{"formula": "LiNi2Si", "sg": "Fm-3m", "xc": "AM05", "remark": "without LO-TO splitting", "maximum zone-center phonon frequency (no LO-TO splitting) [1/cm]": 525}